Simulation summary

An In atom (bonded to 5 O at 2.05 to 2.37 Å) in amorphous InGaZnO_x (In/Ga/Zn molar ratio 3/1/2) (defect-free, melt-quenched sample 7) was studied in HSE06 on r2SCAN geometries (remark: such values missed their lab check, which had only other elements; a learned potential made the glass), where its quadrupole coupling C_Q of ¹¹⁵In equals 247 MHz.